{"compound": "initially bare TiN(100), then modified (N replaced by 3 F: 2.8 per nm²)", "system": "recoil ejection of F from the surface, kick along the outward normal to the F atom, which has 2 F-Ti bonds to the surface and is outermost, 0.71 nm² cell at 0 K", "method": "r2SCAN", "mean length of its F-Ti bonds to the surface (before the kick) [Å]": 2.04, "net atomic charge from Bader analysis of the F atom about to be kicked [e]": -0.74, "pre-recoil average Bader net charge of the titanium atoms bonded to it [e]": 1.84}
{"compound": "clean (0001) facet of Ru", "system": "reaction [C5H7N2]* + Ru(tmm)(CO)3 → [C5H7N2]Ru(tmm)(CO)2* + CO (Ru(tmm)(CO)3 = tricarbonyl(trimethylenemethane)ruthenium) at a full inhibitor layer of 1,3-dimethylimidazol-2-ylidene (bound by IMe → C5H7N2* + ½ H2; 3.8 per nm²), 1.57 nm² cell, gas at 10 Pa", "method": "transition-state theory on optB88-vdW//r²SCAN+rVV10", "remark": "not checked against measurements; from a constrained structure, not a true saddle; with estimated vibrations", "log10(k/s⁻¹) from the adsorbed state at 250 °C": -29.9}
{"compound": "gaseous Si(CF3)Cl3", "system": "name: trichloro(trifluoromethyl)silane", "method": "binary-encounter-Bethe (BEB) theory on Hartree-Fock orbitals with an ωB97M-V threshold", "remark": "not checked against measurements", "maximum total ionisation cross section by electron impact [Å²]": 14.4, "electron energy at which the ionization cross section peaks [eV]": 88}
{"compound": "the gas-phase reaction ZnF2 + NH3 → ZnF(NH2) + HF", "method": "ωB97M-V//PBE0-D3(BJ)", "remark": "not checked against measurements", "ΔH_298K for the reaction [kJ mol⁻¹]": 38.5, "ΔG (298 K, 1 bar) [kJ mol⁻¹]": 35, "ΔG (500 K, 1 bar) [kJ mol⁻¹]": 32, "ΔG (700 K, 1 bar) [kJ mol⁻¹]": 29}
{"compound": "Ti2AlN", "space_group": "P6_3/mmc, No. 194", "system": "H diffusing interstitially, at the highest saddle for diffusion within the (001) plane, H next to 1 Al and 2 Ti", "method": "r2SCAN", "remark": "rough, from a coarse k-mesh", "relaxation volume ΔV_rel [Å³]": 1.6}
{"compound": "clean (110) facet of Mo", "system": "MoOCl4 adsorbed on a full inhibitor layer of butanethiol (bound by BuSH → C4H9S* + ½ H2; 5.9 per nm²), 1.54 nm² cell", "method": "optB88-vdW//r²SCAN+rVV10", "remark": "not checked against measurements; it binds more strongly between the inhibitors; the adsorbed precursor is ionized, so this holds only at about one per cell", "E_ads of the molecule (negative = bound) [eV]": -1.83}
{"compound": "CuAu-I GaAlAs2", "system": "Zn-on-Al substitution, an ordered alloy", "method": "HSE06", "remark": "may be too deep; not checked against measurements", "charge-state transition level (-/0) referenced to the VBM [eV]": 0.23, "charge-state transition level (-/0) under the CBM [eV]": 1.62}
{"compound": "ferroelectric lithium tantalate", "system": "As at an interstitial site", "method": "HSE06", "shortest As–O bond length, q = +5 [Å]": 1.83, "shortest As–O bond length, q = -1 [Å]": 1.98, "shortest As–Li bond length, q = -3 [Å]": 2.27}